Mg2MnSbO6 (P21/m) was studied in r2SCAN+U, where its net spin moment equals 0.00 μ_B/atom.